{"formula": "diamond cubic Si", "sg": "Fd3̄m", "case": "substitutional gold next to vanadium at an interstitial site, charge +1, spin 1/2, about C2v symmetry, nucleus: Si with 4 Si at 2.36 to 2.37 Å, 7.07 Å from the atom with the most spin, mean of 2 alike", "xc": "HSE06", "remark": "the ground state is unsure; may be spin-contaminated", "atomic spin population (Voronoi partitioning) [electrons]": -0.034, "s contribution to the site's PAW-sphere spin magnetisation [electrons]": -0.003, "p-projected spin magnetization within the atom's PAW sphere [electrons]": -0.013, "d-orbital spin population in the atom's PAW sphere [electrons]": -0.001}
{"formula": "In_Zn-doped MgZnO₂ (Pmc21) at 12.5% site fraction, 2.6×10²¹ In/cm³", "case": "ordered alloy, periodic dopants in charge state q = 0, undoped lattice parameters from r2SCAN", "xc": "r²SCAN", "remark": "not checked against measurements", "mean Δa/a0 (free cell) [%]": 0.940, "linear strain along a after variable-cell relaxation [%]": 0.798, "fractional change in lattice parameter b upon cell relaxation [%]": 1.018, "stress-free strain along c [%]": 1.005, "linear lattice strain per unit dopant concentration [Å^3]": 3.55, "calculated bandgap variation arising from impurity-induced lattice strain alone [eV]": -0.093}
{"formula": "Ru(cod)(CO)3 adsorbed on Ru(0001) precovered with 7.5 CO per nm²", "case": "1.59 nm² cell, cod: 1,5-cyclooctadiene", "xc": "r²SCAN+rVV10//rev-vdW-DF2", "remark": "the same calculation in rev-vdW-DF2 missed its lab check on clean surfaces; a ligand is bound by another atom than usual", "adsorption energy, with more negative values meaning stronger binding [eV]": -4.17, "adsorption energy difference from the bare surface (positive if weaker) [eV]": 0.61}
{"formula": "reaction MoH2Cp2(g) + 7 NH3(g) → MoN(s) + 2 C2H2(g) + 6 HCN(g) + 23/2 H2(g)", "xc": "r²SCAN+rVV10//rev-vdW-DF2", "remark": "this method missed its lab check, putting depositions too far uphill", "electronic energy change of the reaction, ΔE [eV]": 17.98, "reaction Gibbs energy at 200 °C with all gaseous species at partial pressures of 1 bar [eV]": 7.85, "reaction Gibbs energy at 300 °C with all gaseous species at partial pressures of 1 bar [eV]": 6.28, "reaction Gibbs energy at 400 °C with all gaseous species at partial pressures of 1 bar [eV]": 4.68}
{"formula": "a-Ga-Zn-O (cation ratio Ga:Zn = 1:2)", "case": "Ga atom (bonded to 4 O at 1.81 to 1.86 Å), defect-free, melt-quenched sample 3", "xc": "LAK on r²SCAN geometries", "remark": "such values missed their lab check; a learned potential made the glass", "quadrupole interaction constant C_Q of the ⁷¹Ga nucleus [MHz]": -13.4}
{"formula": "deprotonation of aqueous [Ru(C₂H₇NO)₂(H₂O)₂]³⁺ to give [Ru(C₂H₆NO)(C₂H₇NO)(H₂O)₂]²⁺ and H⁺", "case": "ligand, in any protonation state: ethanolamine", "xc": "LC-ωPBE-D3(BJ)/SMD//B3LYP-D4 with no outer waters and a literature proton hydration energy", "remark": "the same calculation in ωB97M-V/SMD missed its lab check; the method's mean absolute error on like measurements is 4.1 log units", "ionisation constant pKa at 25 °C": -2.9}
{"formula": "3C-SiC", "sg": "F4̄3m", "case": "manganese-for-silicon substitution (Mn_Si), 3C polytype, charge -1, spin 2, about Cs symmetry, nucleus: Si with 4 C at 1.86 to 1.90 Å, 3.07 Å from the atom with the most spin, mean of 4 alike, the higher in isotropic coupling's size of 2 such", "xc": "PBEsol on HSE06 geometries", "remark": "the isotropic part lacks core polarization", "A_iso(²⁹Si) [MHz]": -7.34, "anisotropic part b of the silicon-29 hyperfine interaction (where A∥ = a + 2b) [MHz]": -0.52}
{"formula": "NbN", "sg": "P6̄m2", "case": "zirconium diffusing by the vacancy mechanism, on the Nb sublattice, in a pair with one Nb vacancy", "xc": "RPBE on r²SCAN geometries", "remark": "not checked against measurements", "impurity–vacancy binding energy (positive if attractive) [eV]": 0.37}
{"formula": "ZnEt2 adsorbed on fluorinated monoclinic ZrO2(001), with 7.5 bridging F per nm²", "case": "non-dissociative adsorption, θ = 0.93 nm⁻²", "xc": "ωB97M-V//r²SCAN+rVV10", "remark": "not checked against measurements", "Ead (negative values indicate attraction to the surface) [eV]": -1.23}
{"formula": "gas-phase ion-pair formation e⁻ + Co(MeCp)(chd) → Co(MeCp)⁻ + chd⁺ + e⁻", "case": "chd: 1,3-cyclohexadiene", "xc": "B2GP-PLYP-D3(BJ)//ωB97X-D3(BJ)", "remark": "not checked against measurements; the double hybrid and the other functionals disagree", "thermochemical threshold at 0 K [eV]": 10.91}
{"formula": "beta-Si₃N₄", "case": "silver-for-silicon substitution (Ag_Si), charge -2, spin 1/2, about Cs symmetry, nucleus: Ag with 4 N at 2.04 to 2.09 Å, part of the defect and with the most spin", "xc": "PBEsol on HSE06 geometries", "remark": "transition-metal guests' couplings missed their lab check; the orbital term is left out, and may be large", "isotropic component of the silver-107 hyperfine tensor [MHz]": 31.2, "silver-107 anisotropic hyperfine interaction parameter b (with A∥ = a + 2b) [MHz]": -27.3}
{"formula": "a bilayer of PtSSe (S-Pt-Se from the bottom) on SnS2 in AbC CbA stacking", "case": "sites lettered from the bottom, anions in capitals, strained to a common lattice", "xc": "optB86b-vdW", "remark": "not checked against measurements", "ΔV (top vacuum − bottom vacuum) [mV]": 658.6}
{"formula": "adsorbate-free RuAl(110)", "case": "ordered monolayer of the thiol C6H5F9S (R-SH → RS* + ½ H2, R = 1H,1H,2H,2H-perfluorohexyl), 2-molecule cell, 2.28 molecules/nm²", "xc": "rev-vdW-DF2", "remark": "this kind of calculation missed its lab check; r2SCAN+rVV10's magnetism here may be an artefact; such changes were mostly too negative", "work function difference (coated minus uncoated) [eV]": -0.03}
{"formula": "(101) face of alpha-cristobalite SiO₂ carrying 4.9 hydroxyls per square nanometre as single silanols", "case": "surface O atom (bonded to Si, and to Sn of the adsorbate; 0.4 Å below the adsorbate-free surface's top heavy atom) beside the adsorbed product of the step O-H* + Sn(tBu)(NMe2)3 → O-Sn(tBu)(NMe2)2* + HNMe2, θ = 0.61 nm⁻²", "xc": "HSE06 ΔSCF on r²SCAN+rVV10 geometries", "remark": "its lab check passed, but had no case like this; the product may have lower forms", "BE(O 1s) relative to E_vac of the surface prior to adsorption (single-line experimental calibration) [eV]": 536.75, "XPS chemical shift of O 1s from the substrate component [eV]": -1.20}
{"formula": "alpha-Ge", "case": "substitutional sulfur next to substitutional silicon (S_Ge–Si_Ge), at the measured lattice, charge +1, spin 1/2, about Cs symmetry, nucleus: S with 1 Si at 2.26 Å and 2 Ge at 2.45 Å, part of the defect, 2.97 Å from the atom with the most spin", "xc": "HSE06", "³³S NQCC [MHz]": 20.9, "η": 0.14, "atomic spin population (Voronoi partitioning) [electrons]": 0.107, "s contribution to the site's PAW-sphere spin magnetisation [electrons]": 0.020, "p-projected spin magnetization within the atom's PAW sphere [electrons]": 0.049, "d-orbital spin population in the atom's PAW sphere [electrons]": 0.003}
{"formula": "2H-MoS₂ (P63/mmc) containing 2.3×10²¹ cm⁻³ substitutional F_S defects (6.25% of S sites)", "case": "bulk layered crystal, periodic neutral dopants, undoped r2SCAN+rVV10 lattice, site symmetry m, no SOC", "xc": "r²SCAN on r²SCAN+rVV10 geometries", "remark": "not checked against measurements; another form is close in energy, and other methods may prefer it", "shift on doping of the fourth-lowest level into which the conduction band edge splits (majority spin) [eV]": 0.074, "spectral weight of the fourth-lowest level into which the conduction band edge splits (majority spin) [%]": 19, "shift on doping of the fifth-lowest level into which the conduction band edge splits (majority spin) [eV]": 0.215, "spectral weight of the fifth-lowest level into which the conduction band edge splits (majority spin) [%]": 24}
{"formula": "rutile SnO2", "sg": "P42/mnm", "case": "Sb on Sn's site, in its lowest form at each charge", "xc": "r²SCAN", "remark": "not checked against measurements", "charge-state +1 relaxation volume, Fermi level pinned to the valence band edge [Å^3]": -2.8, "relaxation volume ΔV_rel of the +1 charge state, Fermi energy at the conduction band edge [Å^3]": 5.7, "formation energy shift per percent of tensile biaxial (001) strain, q = +1, at EF = EV [meV/%]": 46, "rate of change of formation energy with axial tensile strain, stress applied along [100] only, charge +1, electron chemical potential at the valence band maximum [meV/%]": 9}
{"formula": "C11b-MoSi₂ (112)[11̄0] STGB with interstitial O", "case": "0.82 nm² per solute atom", "xc": "RPBE", "remark": "not checked against measurements", "solute-induced change in the work of separation per solute atom in the Rice-Wang model, solute staying where cleavage leaves it (negative = embrittling) [eV]": -1.89}
{"formula": "hydroxylated HfO₂(1̄11) (monoclinic) with 2.3 terminal OH, 2.3 bridging OH and 2.3 H₂O per square nanometre", "case": "reaction O-H* + Sn(NMe2)4 → O-Sn(NMe2)3* + HNMe2 (first ligand exchange), lateral cell area of 1.31 nm²", "xc": "ωB97M-V//r²SCAN+rVV10", "remark": "not checked against measurements", "binding energy before reaction (negative if bound) [eV]": -1.23, "reaction energy ΔE, separated reactants → separated products [eV]": -0.11, "best-site reaction energy including product desorption, from separated reactants to separated products (best of the sites found) [eV]": -1.98, "reaction energy ΔE, separated reactants → adsorbed products (before desorption) [eV]": -1.21, "desorption energy of the gaseous product [eV]": 1.10}
{"formula": "alpha-Al₂O₃", "sg": "R3̄c", "case": "platinum-for-aluminum substitution (Pt_Al), +2 charge state, S = 1/2, symmetry close to C1", "xc": "DD-PBE0 on HSE06 geometries", "net unpaired spin on all aluminum atoms combined [electrons]": 0.00, "net unpaired spin on all oxygen atoms combined [electrons]": 0.62, "net unpaired spin on all platinum atoms combined [electrons]": 0.38}
{"formula": "the reaction Si2Cl6* → 2 SiCl3* on Ni-terminated δ-Ni2Si(100) (axes b < a < c) precovered with 22.9 Ni per nm²", "case": "1.05 nm² cell", "xc": "optB88-vdW//rev-vdW-DF2", "remark": "the same calculation in rev-vdW-DF2 missed its lab check on clean surfaces' barriers; the path may rise further; only an estimate, as no saddle converged; further bonds break past the saddle", "forward barrier Ea,fwd, referenced to the adsorbed reactant [eV]": 0.19, "ETS relative to the gas-phase reactant [eV]": -1.12}
{"formula": "the reaction IrF6* → IrF5* + F* on Si-terminated IrSi(011) (axes b < a < c) precovered with 7.6 I per nm²", "case": "1.57 nm² cell", "xc": "harmonic transition-state theory on r²SCAN+rVV10//rev-vdW-DF2", "remark": "the same calculation in rev-vdW-DF2 missed its lab check on clean surfaces' barriers; the layer rearranges into a higher form than its reference, and a lower one may exist; any barrier to entering the layer is left out; may be too fast, as any rise to the separated fragments isn't counted", "log10 of the reactive sticking coefficient at 300 °C, neglecting site blocking by the layer": 0.0}
{"formula": "ordered Hf₀.₅Zr₀.₅O₂", "sg": "Pc", "case": "aluminum-for-zirconium substitution next to a tantalum-for-hafnium substitution (Al_Zr–Ta_Hf), polar orthorhombic phase, Hf and Zr in alternate (001) planes, charge +1, spin 1/2, about C1 symmetry, nucleus: O with 1 Ta at 2.04 Å and 2 Zr at 2.04 to 2.33 Å, 2.67 Å from the atom with the most spin", "xc": "HSE06", "remark": "a lower, rearranged state exists", "p-projected spin magnetization within the atom's PAW sphere [electrons]": 0.044}
{"formula": "a-InGaZnO₄ with 6.9 surface OH sites per nm²", "case": "band of the W-F stretch of F bonded to W (the higher in wavenumber of 2 such; one mode per cell) at the reacting site before the step O-H* + O-WF5* → (O)2WF4* + HF (earlier: WF6 binds at O-H and loses F as HF), A_cell = 1.2 nm²", "xc": "r²SCAN+rVV10", "remark": "such values missed their lab check in r2SCAN+rVV10; one small patch, and a learned potential made the glass", "wave number (harmonic) [cm-1]": 685, "harmonic wavenumber after deuteration (H → D) [cm-1]": 686}